First-principles data

With DFT (r2SCAN), we obtain for ScZr₂Mn₉ (C2, #5) (remark: metallic, and in good metals electrons carry most of the heat) a bulk modulus divided by modulus of rigidity of 1.12, a v_l of 5.02 km/s, a transverse elastic wave velocity v_t of 3.20 km/s, a mean sound velocity v_m of 3.52 km/s, a θ_Debye of 412 K and a κ_L,min of 0.98 W m⁻¹ K⁻¹.